Computed values

Crystal & Case & Method & Distance from the Cd atom to its nearest neighbour, C (charge -2) [Å] & Displacement of the Cd atom from the lattice site (charge -2) [Å] \\
\hline
zinc blende carborundum & cadmium at the silicon position (Cd_Si) & DD-RSH-CAM & 2.15 & 0.00 \\